TiMnRhGe, (110) film, about 13 Å thick / GAM (remark: doubtful) / work function: 4.13 eV
V5Co (Cmmm), (010) surface, 6.1 Å film / HISS / work function: 4.96 eV
NiLaGe(100) (P4/nmm), 6.3 Å thick layer / BLYP / work function: 2.01 eV
GaMo₂C MAX phase(101̄0), 5.3 Å thick layer / DFT-HSE06 / work function: 4.49 eV
PdCoFeMn(110) (P4mm), 7.7 Å thick layer / BLYP / work function: 3.99 eV
ZrSe₅ (Cmcm), nanosheet, number of layers: 2 / DFT (LDA) (remark: doubtful) / work function: 5.29 eV
W₂La₃N₆(101) (I4/mmm), 11.7 Å thick layer / N12 / work function: 2.62 eV
CTa2, (11-20) film, about 8 Å thick, with Sc for the outermost Ta / DFT-PBEsol / work function: 2.91 eV
V3Mo2Rh (P4/mmm), (110) surface, 4.3 Å film / DFT-HSE06 / work function: 4.48 eV
Fe4Ir, (110) film, about 9 Å thick ({310} on the underlying cubic axes), with Ru for the outermost Fe / DFT-PBEsol / work function: 4.54 eV
Nb₂HfGe(001) (Cmcm), 4.1 Å thick layer / DFT-r2SCAN / work function: 4.10 eV
La2AgSi, (010) film, about 9 Å thick (on the ordered crystal's own axes) / vdW-DF3-opt1 / work function: 3.14 eV
RuY₆Sb₂(101̄0) (P6̄2m), 14.1 Å thick layer / DFT-r2SCAN / work function: 3.00 eV
InHfSc₂(110) (P4/mmm), 9.2 Å thick layer / HSE03+SOC / work function: 3.70 eV
MoAl (P4/nmm), (100) surface, 4.8 Å film / DFT-HSE06 / work function: 3.98 eV
BiMoTi₄(010) (C2/m), 3.4 Å thick layer / DFT-PBEsol / work function: 3.55 eV
PdCo₃Fe₄(100) (I4/mmm), 9.6 Å thick layer / DFT-r2SCAN / work function: 4.78 eV
Nb2PtGa3 (P63/mmc), (10-10) surface, 13.4 Å film / DFT-r2SCAN / work function: 4.10 eV
CsCl-type CdLu(110) (Pm3̄m), 12.8 Å thick layer / DFT-PBEsol / work function: 3.90 eV
YScFe2CGe2 (Cm), (010) surface, 7.7 Å film / DFT-HSE06 (remark: doubtful) / work function: 4.07 eV
Pd₈Fe₂Sb(100) (C2/m), 20.0 Å thick layer / HSE03 / work function: 4.27 eV
MgScZr2 (P4mm), (110) surface, 8.9 Å film / DFT-r2SCAN / work function: 3.56 eV
NiCuAl (Cmcm), (001) surface, 9.5 Å film / DFT (LDA) / work function: 4.97 eV
AlAgZr, (001) surface slab, thickness ≈ 11 Å, indices referred to the ordered cell, Cu substituted for the outermost Ag / GAM / work function: 3.73 eV